First-principles data

formula, case, theory, on-site force constant of Cd (softest direction) [eV/Å²], on-site force constant of Cd (intermediate direction) [eV/Å²], on-site force constant of Cd (stiffest direction) [eV/Å²]
4H-SiC, "Cd-for-Si substitution, 4H phase, h site of the Si sublattice, +1 charge state, spin moment 3 μ_B", r²SCAN, 12.1, 12.6, 12.6